BaCaMgSn2 (I-4m2) | r2SCAN meta-GGA | N(EF) including spin-orbit coupling: 0.21 per eV per atom
ScHf4TaGe4 (P4/m) | r2SCAN meta-GGA | N(EF) including spin-orbit coupling: 0.64 per eV per atom
CoPt2 (P-3m1) | r2SCAN meta-GGA | N(EF) including spin-orbit coupling: 0.83 per eV per atom | E_coh (SOC): 5.07 eV atom⁻¹
LiCaPt2Si2 (P-3m1) | r2SCAN meta-GGA | N(EF) including spin-orbit coupling: 0.37 per eV per atom | E_coh (SOC): 4.79 eV atom⁻¹